Computed values

Crystal & Case & Method & Remark & Segregation energy relative to a substitutional site in bulk RuAl (negative = favorable segregation) [eV] \\
\hline
Cu substituting for Al at the Σ5 (310)[001] symmetric tilt grain boundary in CsCl-type RuAl & substituting for Al 0.9 Å from the boundary plane, one solute atom per 0.84 nm² & r2SCAN & not checked against measurements & -0.51 \\